First-principles data

formula, system, method, remark, "energy of the relaxed post-impact slab and all outgoing species at rest, relative to the initial slab plus the isolated projectile [eV]"
"Si(100)-(2×1), with one F on each dimer atom", "one impact of a neutral 25 eV Ar atom, incident along the normal, aimed at a point 0.1 Å from the highest atom, which is F, on a line that passes 0.11 Å from F 1.5 Å above the top and 0.60 Å from Si at the top, slab at 0 K", r²SCAN+rVV10 on r²SCAN geometries, "not checked against measurements; one trajectory, not a mean", 3.07
bare monoclinic HfO2(-111), "one impact of a neutral 50 eV Ar atom, incident along the normal, aimed at a point 0.1 Å from the highest atom, which is O, on a line that passes 0.10 Å from O at the top and 1.82 Å from Hf 0.9 Å below the top, slab at 0 K", PBEsol on r²SCAN geometries, "not checked against measurements; one trajectory, not a mean", 1.24